Simulation summary

* BaAu2SnTe4 (space group No. 23): HSE06 hybrid DFT calculated band gap 0.37 eV